Computed values

| Formula | Space group | Method | Result |
|---|---|---|---|
| ordered Sr₂.₅Ca₀.₅Bi₂ | C2/m, No. 12 | r²SCAN+rVV10 | interband ε2 (0.5 eV) 1.9; interband ε2 (0.75 eV) 1.3; interband ε2 (1 eV) 1.6; interband ε2 (1.25 eV) 2.1; interband ε2 (1.5 eV) 2.6; interband ε2 (2 eV) 7.9 |
| Mn₄GeSiC₂ | P6̄m2, No. 187 | r²SCAN | resistivity times mean free path along worst axis 144 ×10⁻¹⁶ Ω m² |
| Rb₂HgCl₄ | P2₁/m, No. 11 | HSE06 | theoretical least direct gap 4.08 eV; theoretical band gap with spin-orbit coupling 4.07 eV; theoretical least direct gap with spin-orbit coupling 4.07 eV |
| Au2SnBi | R-3m | r²SCAN | colour CIELAB (L*) 92; colour CIELAB (a*) -1; colour CIELAB (b*) -2; colour CIELAB (C*) 2 |